Computed values

At the ωB97M-V//ωB97X-D3(BJ) level, the gas-phase DEA reaction WH2F2 + e⁻ → WH2F⁻ + F (remark: not checked against measurements; a ground state's spin is unsure) shows a thermochemical threshold Eth(0 K) of 4.83 eV.

According to r2SCAN on r2SCAN+rVV10 geometries, a free-standing (112) film of 8 cation layers cut from tetragonal (P42/nmc) Hf0.5Zr0.5O2 (indexed on a 3.6 × 3.6 × 5.2 Å cell, Hf and Zr in alternate planes, with 1 × (O replaced by NH) on each face per 37 Å² cell) (remark: not checked against measurements; it may have no barrier to the lower form; rough, as the bare film leaves this phase; only metastable) has a total-energy change per substitution of NH for O on the bare film, with uptake of NH3 and release of H2O (negative when energetically favoured) of 1.437 eV.